| compound | symmetry | theory | atomic volume [Å^3/atom] |
|---|---|---|---|
| monoclinic Ag3BiS3 | P21/c, #14 | r²SCAN | 22.4 |